Calculated properties

When interstitial C in Cd1 Sb4 Sn2 Zn1 (I-4) is calculated with r2SCAN+rVV10, against HSE06's band edges, the donor transition level below the conduction band minimum is 0.26 eV and the energy separation between the deepest defect level and the nearest band edge is 0.09 eV.

We ran r2SCAN, against HSE06's band edges on interstitial H in Li2MoO4 (R-3) and found that its donor transition level below the conduction band minimum is 1.75 eV, its energy separation between the deepest defect level and the nearest band edge is 1.75 eV, its energy of the defect's acceptor level (E_VBM = 0) is 5.23 eV and its E_f(H_i⁺) at the VBM referenced to H2(g) is -2.28 eV.

When Pb on Hf's site in Hf7SiO16 (P1) is calculated with r2SCAN, against HSE06's band edges, the donor transition level below the conduction band minimum is 5.17 eV, the energy of the defect's acceptor level (E_VBM = 0) is 3.13 eV and the energy separation between the deepest defect level and the nearest band edge is 2.96 eV.

When interstitial Zn in ordered Bi2Se0.5S2.5 (C2/m) is calculated with a hydrogen-like model (on r2SCAN+rVV10's band mass) (remark: a hydrogen-like estimate), the donor transition level below the conduction band minimum is 0.00 eV and the energy separation between the deepest defect level and the nearest band edge is 0.00 eV.